First-principles data

GaIn3N2As2 [Cm, No. 8] by GAM => frequency of the lowest Γ-point optical mode (negative values denote imaginary frequencies) 53.72 cm⁻¹
NaMnSb [P4/nmm] by r²SCAN (remark: not the ground state) => frequency of the lowest Γ-point optical mode (negative values denote imaginary frequencies) 63.09 cm⁻¹
ZrTi3C2As2 [P3m1, No. 156], lattice fixed to that of Ti3TaC2As2 by rSCAN => calculated bandgap energy 0.00 eV
L12 TiPd3 [Pm-3m], +2% biaxial strain in the (001) plane, other dimensions held by MEAM (force field) (remark: without LO-TO splitting) => top zone-centre optical mode 241 cm⁻¹
rubidium potassium gold phosphide RbKAuP [P21/m, No. 11] by r²SCAN (remark: doubtful) => one-third of the trace of the high-frequency dielectric tensor 5.950, mean long-wavelength refractive index 2.439
TiTaAl4 intermetallic [Amm2, No. 38] by HSE => calculated bandgap energy 0.00 eV
cadmium hafnium tin oxide Cd2HfSnO6 [R3, No. 146] by r²SCAN => formation energy per atom -2.20 eV/atom
InSbSeTe2 [C2/m], +2% uniaxial strain along [010] by rVV10 (remark: without LO-TO splitting) => top zone-centre optical mode 163 cm⁻¹